DFT results

When a copper interstitial neighboring a boron-on-silicon substitution in quartz (SiO₂) (P3₂21) (charge +1, spin 1/2, about C1 symmetry, nucleus: Cu with 3 O at 1.84 to 2.00 Å and 1 B at 2.53 Å, part of the defect and with the most spin) is calculated with PBEsol on HSE06 geometries (remark: transition-metal guests' couplings missed their lab check; much of the isotropic part may be the PAW potential's error; the orbital term is left out, and may be large), the A_iso(⁶³Cu) is 93.3 MHz.